Simulation summary

We ran r²SCAN ΔSCF on r²SCAN+rVV10 geometries on an N atom (in C6H16HfN2; bonded to 2 C and Hf; one of 2 alike) of the adsorbed product of the step O-Hf(NEtMe)3* + H → O-Hf(NEtMe)2* + HNEtMe (earlier: Hf(NEtMe)4 binds at O-H and loses NEtMe as HNEtMe) on (101) face of alpha-cristobalite SiO2 carrying 4.9 hydroxyls per square nanometre as single silanols (adsorbed at a surface density of 0.61 × 10¹⁴ per cm²) (remark: not checked against measurements; the product may have lower forms) and found that its core-level N 1s binding-energy shift (relative to N bonded to 2 C and Hf in gaseous Hf(NEtMe)4) is 0.08 eV, its initial-state part of the N 1s shift (relative to N bonded to 2 C and Hf in gaseous Hf(NEtMe)4) is 0.58 eV and its final-state (screening) part of the N 1s shift (relative to N bonded to 2 C and Hf in gaseous Hf(NEtMe)4) is -0.50 eV.
We ran PBEsol ΔSCF on r²SCAN+rVV10 geometries on an N atom (in C4H12HfN2; bonded to 2 C and Hf, and to Hf of the surface) of the adsorbed product of the step O-H* + O-Hf(NMe2)3* → (O)2Hf(NMe2)2* + HNMe2 (earlier: Hf(NMe2)4 binds at O-H and loses NMe2 as HNMe2) on hydroxylated monoclinic HfO2(-111) surface (2.3 terminal OH/nm², 2.3 bridging OH/nm²) (adsorbed at a surface density of 0.76 × 10¹⁴ per cm²) (remark: not checked against measurements; the product may have lower forms) and found that its core-level N 1s binding-energy shift (relative to N bonded to 2 C and Hf in gaseous Hf(NMe2)4) is 0.09 eV.
When the H_i-C_N associate in beta-silicon nitride (charge 0, on the N site with 3 Si at 1.73 to 1.74 Å, atom: N with 3 Si at 1.72 to 1.74 Å, 2.5 Å from the defect) is calculated with HSE06 ΔSCF on r²SCAN geometries (remark: such values missed their lab check), the core-level N 1s binding-energy shift (relative to the same site in the perfect crystal) is -0.10 eV and the core-level N 1s binding-energy shift (relative to the mean over N's sites in the perfect crystal) is 0.00 eV.